Simulation summary

Crystal & Symmetry & Case & Theory & Result \\
\hline
GeO$_8$Ti$_2$Zr & Cm, monoclinic & under 5 GPa pressure & r²SCAN & calculated bandgap energy 3.0 eV \\
full-Heusler Co$_2$GaZr & Fm$\bar{3}$m, cubic & - & PET-OMat-S (machine-learned potential) & speed of sound (longitudinal, polycrystalline) 5.438 km s⁻¹; v$_t$ (polycrystal) 2.877 km s⁻¹; Debye temperature from elastic wave velocities 398.0 K \\